fcc wolfram by rSCAN -> electronic density of states at the Fermi level N(E$_{F}$) 1.326 states/eV per atom
cubic perovskite strontium ferrate(IV) (No. 221), spin-restricted by PW91 (remark: doubtful) -> density of states within about 0.4 eV of the Fermi energy 1.233 states/eV per atom